Computed values

Pt5HgP (space group P4/mmm, tetragonal) / r²SCAN / net magnetic moment μ 0.00 μB/atom
SrSiF6 (space group R-3m, rhombohedral) / r2SCAN+rVV10 / net magnetic moment μ 0.00 μB/atom
AsClF2 (space group Ama2, orthorhombic) / HSEsol / net magnetic moment μ 0.00 μB/atom
NiTaO4 (space group P2/c, monoclinic) / r²SCAN (remark: the magnetic order is undecided) / net magnetic moment μ 0.17 μB/atom
InZr3N2 (space group P63/mmc, hexagonal) / PBEsol / net magnetic moment μ 0.00 μB/atom
ordered K1.5Na0.5MoO4 (space group C2/c, monoclinic) / r2SCAN+rVV10 / net magnetic moment μ 0.00 μB/atom
MnCoAl2 (space group P4/mmm) / r²SCAN / net magnetic moment μ 0.63 μB/atom
ilmenite CdSnO3 (space group R-3, rhombohedral) / r²SCAN / net magnetic moment μ 0.00 μB/atom
HfAu (space group P4/nmm) / r²SCAN / net magnetic moment μ 0.00 μB/atom
NiIr2 (space group Immm, orthorhombic) / r²SCAN / net magnetic moment μ 0.00 μB/atom
Mg2RhGe (space group P63/mmc, hexagonal) / r²SCAN / net magnetic moment μ 0.00 μB/atom
MgAu2GeSe4 (space group I-4) / r2SCAN+rVV10 / net magnetic moment μ 0.00 μB/atom
SrRhBi (space group Pnma, orthorhombic) / r2SCAN+rVV10 / net magnetic moment μ 0.00 μB/atom
Sm2NiCoO6 (space group P21/c) / r2SCAN+U (remark: 4f moments left out) / net magnetic moment μ 0.30 μB/atom
InAl2N3 (space group Cmc21) / HSE06 / net magnetic moment μ 0.00 μB/atom
NiRuSe4 (space group P21/c, monoclinic) / PBEsol / net magnetic moment μ 0.00 μB/atom
Sc3CoGe3 (space group C2/m, monoclinic) / r²SCAN (remark: the magnetic order is undecided) / net magnetic moment μ 0.00 μB/atom
AgAu5Si (space group P4/mmm, tetragonal) / r2SCAN+D4 / net magnetic moment μ 0.00 μB/atom
Li2CuGa (space group F-43m) / r²SCAN / net magnetic moment μ 0.00 μB/atom
ScRu2B3 (space group Cmcm, orthorhombic) / r²SCAN (remark: the magnetic order is undecided) / net magnetic moment μ 0.01 μB/atom
spinel CdIn2O4 / HSE06 / net magnetic moment μ 0.00 μB/atom
Ag4HfTe4 (space group I-42m, tetragonal) / r2SCAN+rVV10 / net magnetic moment μ 0.00 μB/atom
LiSrCu (space group Pnma, orthorhombic) / r²SCAN / net magnetic moment μ 0.00 μB/atom
CuMg3O4 (space group Pm-3m, cubic) / r2SCANh (remark: the magnetic order is undecided) / net magnetic moment μ 0.00 μB/atom
Cu2CdSnTe2S2 (space group C2, monoclinic) / HSE06 / net magnetic moment μ 0.00 μB/atom
D03 Ti3Nb / r²SCAN / net magnetic moment μ 0.00 μB/atom
BaZnOS (space group Cmcm, orthorhombic) / r²SCAN / net magnetic moment μ 0.00 μB/atom
TmCuMo2O8 (space group I-4, tetragonal) / r²SCAN (remark: 4f moments left out) / net magnetic moment μ 0.00 μB/atom
Bi2MnScO6 (space group C2/c, monoclinic) / r2SCAN+U (remark: the magnetic order is undecided) / net magnetic moment μ 0.00 μB/atom
Mg2Al2Se3S2 (space group P-3m1) / rev-vdW-DF2 / net magnetic moment μ 0.00 μB/atom
Nb2O5 (space group Cmmm, orthorhombic) / r²SCAN / net magnetic moment μ 0.00 μB/atom
zircon-type HoAsO4 / r²SCAN (remark: 4f moments left out) / net magnetic moment μ 0.00 μB/atom